Calculated properties

Compound, System, Functional, Remark, Result
surface reaction CH3CH2I_ads → CH2CH2I_ads + H_ads on Rh(111) with 9.9 × 10¹⁴ cm⁻² of preadsorbed CO, periodic surface cell of 1.01 square nanometres, harmonic transition-state theory on RPBE//rev-vdW-DF2, "the reactant is unbound in this method, so this means little", log10 of the forward rate constant in s⁻¹ (200 °C) -7.6; log10 of the forward rate constant in s⁻¹ (300 °C) -4.2; log10 of the forward rate constant in s⁻¹ (400 °C) -1.8
zircon (ZrSiO4), "Y_Zr-V_O, charge 0, spin 1/2, about Cs symmetry, nucleus: O with 1 Si at 1.62 Å, 1 Zr at 2.12 Å and 1 Y at 2.34 Å, 3.53 Å from the atom with the most spin, mean of 2 alike", PBEsol on HSE06 geometries, this charge is never the stable one, isotropic ¹⁷O hyperfine coupling a -3.47 MHz; axial ¹⁷O hyperfine coupling b (A∥ = a + 2b) -1.77 MHz; quadrupole coupling eQVzz/h of ¹⁷O -2.87 MHz; net spin on the atom (in its Voronoi cell) 0.020 electrons
uncovered (0001) face of ruthenium, "band of the antisymmetric Si-C stretch of CH3 bonded to Ru and Si (one mode per cell) at the reacting site before the step SiMe3* → SiMe2* + Me* (earlier: SiMe3(NMe2) dissociates at its bond to NMe2), slab model with a cell area of 1.0 nm²", r²SCAN+rVV10, not checked against measurements, "infrared intensity (per cell, field normal to the surface) 0.0 km/mol"
heavily V-doped Si3Ge (P-4m2) with 2.08% substitution on the Si sublattice (7.5×10²⁰ cm⁻³), "ordered alloy, charge-neutral dopants repeated periodically, Si_2Ge_2-coordinated site, cell at the pristine-host r2SCAN lattice, site symmetry mm2 (C2v), spin-orbit omitted", LAK on r²SCAN geometries, "not checked against measurements; another form is close in energy, and other methods may prefer it", calculated mean energy of the majority-spin impurity band in the gap (above the valence band edge) 0.54 eV; calculated bottom of the majority-spin impurity band in the gap (above the valence band edge) 0.43 eV; calculated top of the majority-spin impurity band in the gap (above the valence band edge) 0.60 eV; filling of the majority-spin impurity band in the gap 0.0 %; share on V of the majority-spin impurity band in the gap 86 %; share on V's neighbors of the majority-spin impurity band in the gap 3 %
amorphous In-Ga-Zn oxide (In:Ga:Zn = 1:3:6), "Zn atom (bonded to 3 O; to 4 O without the defect; 1.58 Å from the defect) at an O vacancy (charge 0; the missing O was bonded to 2 Ga and 2 Zn; nearest metals Ga at 1.5 Å, Zn at 1.6 Å, Zn at 2.3 Å, Ga at 2.7 Å and Ga at 3.5 Å)", DFT-r2SCAN, not checked against measurements; a learned potential made the glass; with the core hole its sign may differ, initial-state Zn 1s binding-energy shift (relative to its element's mean in the defect-free film) 0.89 eV; initial-state Zn 1s binding-energy shift (relative to the same atom without the defect) 0.63 eV
amorphous In-Ga-Zn oxide (In:Ga:Zn = 2:1:3), "O atom (bonded to 2 In and 1 Zn; 3.96 Å from the defect) at an O vacancy holding one H (charge -1; as H on metal; the missing O was bonded to 2 In and 2 Zn; nearest metals Zn at 1.8 Å, Zn at 1.9 Å, In at 2.4 Å, In at 3.1 Å and Zn at 3.5 Å)", DFT-r2SCAN, "not checked against measurements; a learned potential made the glass; the structure isn't a minimum in HSE06; it may ionize in a larger cell; metals trap two of the electrons, and in HSE06 such forms are almost never as stable as charge +1; without the cell's charged background, about 0.2 eV higher per unit of positive charge; with the core hole its sign may differ", initial-state O 1s binding-energy shift (relative to its element's mean in the defect-free film) -0.59 eV; initial-state O 1s binding-energy shift (relative to the same atom without the defect) -0.06 eV
"bare WC(0001), ending in W", "ordered monolayer of the phosphonic acid C10H6F17O3P (R-PO(OH)2 → RPO3H* + ½ H2, R = 1H,1H,2H,2H-perfluorodecyl), 1-molecule cell, 2.73 molecules/nm²", rev-vdW-DF2, this kind of calculation missed its lab check; such tilts were far too large, tilt of the tails from the surface normal 48 degrees
(-111) HfF4, "reaction Hf* + F* + SiH4(g) → HfH* + SiH3F(g) at a top Hf atom (originally bonded to 6 F), in-plane supercell area: 1.78 nm2", rev-vdW-DF2//r²SCAN+rVV10, not checked against measurements, reaction energy of the ligand's uptake 0.84 eV